Computed values

GGA-PBEsol gives Ta on Al's site in zinc-blende AlP (F-43m) (neutral, 2 unpaired electrons) an onsite force constant Φii of the tantalum atom along any direction of 16.4 eV/Å².
r²SCAN gives Ta on In's site in zinc-blende InP (F-43m) (charge +2) an onsite force constant Φii of the tantalum atom along any direction of 18.2 eV/Å².